DFT results

crystal, space group, system, functional, remark, work function [eV]
Y2NiAl4Si2(0 0 1), I4/mmm, 9.5 Å film, HSE, -, 2.62
V5GaGe2(1 0 1), I4/mcm, 4.3 Å film, GGA-PBEsol, -, 4.19
PdNi2Au3Sn6, P-3m1, "(10-10) surface, 3.6 Å film", GGA-PBEsol, -, 4.42
GdFe2B2(1 0 1), I4/mmm, 10.0 Å film, HSEsol, doubtful, 4.84